- trigonal RuCo2 in P-3m1, (0001) surface, 12.2-Å-thick slab: LDA (remark: not the ground state; doubtful: it includes the strain energy of another functional's geometry) surface energy γ 2.95 J/m²
- theta-aluminium oxide, (100) surface, 22.9-Å-thick slab: MACE-MPA-0 (machine-learned potential) surface energy γ 0.63 J/m²; vs experiment: Al2O3 (phase not stated): mean surface energy = 0.905 J/m² (polycrystal)
- monoclinic nickel tungsten oxide, (001) surface, 4.9-Å-thick slab: PBEsol (remark: not the ground state) surface energy γ 1.12 J/m²
- trigonal K2PtC2 in P-3m1, (11-20) surface, 5.1-Å-thick slab: r²SCAN surface energy γ 0.32 J/m²
- cubic aluminium antimonide in F-43m, (110) surface, 8.8-Å-thick slab: MS2 (remark: doubtful: it includes the strain energy of another functional's geometry) surface energy γ 0.69 J/m²
- wurtzite zinc(II) sulfide in P63mc, (10-10) surface, 6.6-Å-thick slab: LDA (remark: doubtful: it includes the strain energy of another functional's geometry) surface energy γ 0.67 J/m²
- HgZn2Se3 in Imm2, (100) surface, 4.1 Å film: PBEsol surface energy γ 0.27 J/m²
- monoclinic Fe4Co in C2/m, (100) surface, 10.4-Å-thick slab: CHGNet 0.3.0 (machine-learned potential) surface energy γ 1.53 J/m²
- cubic Ti3Sn in Pm-3m, (111) surface, 9.6-Å-thick slab: LDA (remark: doubtful: it includes the strain energy of another functional's geometry) surface energy γ 1.66 J/m²
- cubic TaOs2Al in Fm-3m, (110) surface, 6.5-Å-thick slab: PET-OMAD-S (machine-learned potential) surface energy γ 2.99 J/m²
- rutile GeO2 in P42/mnm, (001) surface, 8.7 Å film: SCAN (remark: doubtful: it includes the strain energy of another functional's geometry) surface energy γ 2.36 J/m²
- hexagonal VNbN2 in P-6m2, (11-20) surface, 4.3-Å-thick slab: PET-OMat-S (machine-learned potential) surface energy γ 2.61 J/m²
- trigonal InAl2 in P-3m1, (10-10) surface, 10.6-Å-thick slab: PET-MAD-S 1.6 (machine-learned potential) surface energy γ 0.49 J/m²
- Fe2Co in Fmmm, (100) surface, 7.0 Å film: PBEsol surface energy γ 2.92 J/m²
- monoclinic Ni3Sn4 in C2/m, (001) surface, 15.3-Å-thick slab: PBE surface energy γ 0.85 J/m²
- chalcopyrite AGS in I-42d, (110) surface, 4.1-Å-thick slab: MACE-MPA-0 (machine-learned potential) surface energy γ 0.31 J/m²
- monoclinic Ge5SSeTe3 in Cm, (010) surface, 6.2-Å-thick slab: PET-OMAD-S (machine-learned potential) surface energy γ 0.49 J/m²
- BiVO4 in P4/nbm, (100) surface, 8.4 Å film: PBEsol surface energy γ 0.29 J/m²
- tetragonal MnAu2 in I4/mmm, (001) surface, 12.9-Å-thick slab: SevenNet-l3i5 (machine-learned potential) surface energy γ 1.08 J/m²
- MnP-type platinum monosilicide, (010) surface, 7.3-Å-thick slab: PBE surface energy γ 1.41 J/m²
- monoclinic BeHgZnTe3 in Cm, (010) surface, 8.5-Å-thick slab: PW91 (remark: doubtful: it includes the strain energy of another functional's geometry) surface energy γ 0.19 J/m²
- orthorhombic chromium(III) tantalate in Pmn21, (100) surface, 9.1-Å-thick slab: PBEsol surface energy γ 1.27 J/m²
- rhombohedral iron palladium in R-3m, (11-20) surface, 6.8-Å-thick slab: PBE surface energy γ 1.67 J/m²
- cubic niobium iron antimonide in F-43m, (110) surface, 16.8-Å-thick slab: PBE (remark: doubtful) surface energy γ 1.93 J/m²